When Hf3Ti in P-6m2, #187 (slab: large) is calculated with r²SCAN (remark: −2.82 eV and −2.44 eV on other faces), the r²SCAN adsorption energy of OH is -2.90 eV.
When the (001) surface of RhGeRuTe3 in P21 (slab: large) is calculated with r²SCAN, the r²SCAN adsorption energy of OH is 0.59 eV, the r²SCAN adsorption energy of OOH is 3.79 eV and the adsorption energy of OH relative to that of OOH at the r²SCAN level is -3.2 eV.
When a (0001) slab of Ag3Au2Zn2 in R-3m, #166 (slab: large) is calculated with r²SCAN, the r²SCAN adsorption energy of OH is 1.00 eV, the r²SCAN adsorption energy of OOH is 4.30 eV and the adsorption energy of OH relative to that of OOH at the r²SCAN level is -3.3 eV.
When a (1 1 1) slab of Ni6GaO8 in Fm-3m, #225 (slab: large) is calculated with r²SCAN, the r²SCAN adsorption energy of OH is 0.25 eV, the r²SCAN adsorption energy of OOH is 3.04 eV and the adsorption energy of OH relative to that of OOH at the r²SCAN level is -2.79 eV.